DFT results

At the DFT-r2SCAN level, the (10-11) surface plane of Y-Fe-Rh compound Y2FeRh3 (P63/mmc) shows a work function of 3.13 eV.